Computed values

With DFT (PBEsol), we obtain for the (010) surface of Ti7Rh [Immm] (11.2 Å film) a surface energy of 2.03 J/m².